First-principles data

At the r2SCAN+rVV10 level, AgMg(110) on Mo2C(101) (ζ-Fe2N structure) shows a work of separation of 2.51 J/m², a work of adhesion (at most twice the metal's surface energy) of 2.18 J/m², a contact angle of 0 degrees and a spacing of 2.02 Å. At the r2SCAN+rVV10 level, PtIn2(111) on top of Si(111) (remark: this method failed a lab check: work of separation) shows a work of separation of 2.17 J/m². At the r2SCAN+rVV10 level, BaTe2(100) on top of Cu2ZnSiS4(010) shows a work of separation of 0.450 J/m², a shortest distance across of 2.55 Å and an interface dipole of 0.00622 eV. At the r2SCAN+rVV10 level, Sn(100) on top of Nb2GaC(0001), coincidence cell 2 shows a work of separation of 3.22 J/m², a shortest distance across of 2.87 Å and a contact potential of -0.613 eV.